At the r2SCAN level, AgHf$_{4}$S$_{8}$ [No. 166] shows a Fermi-level density of states of 0.36 per eV per atom. At the r2SCAN level, the 119Sn Mössbauer spectrum of Y2PtSn4 [Amm2] shows a mean isomer shift δ with respect to CaSnO$_{3}$ or SnO$_{2}$ of 1.94 mm/s. According to r2SCAN, Hf$_{2}$Rh$_{5}$P [No. 55] has a volume-normalized absorption cross section of a small nanosphere in water (400–700 nm) of 9.2 μm²/μm³ and a volume-normalized absorption cross section of a small nanosphere in water (700–1350 nm) of 3.2 μm²/μm³. According to r2SCAN shifted to the HSE06 gap, SrZrO$_{2}$S [No. 99] has an ordinary refractive index at 589 nm of 2.08 and a refractive index along the c axis at 589 nm of 2.25.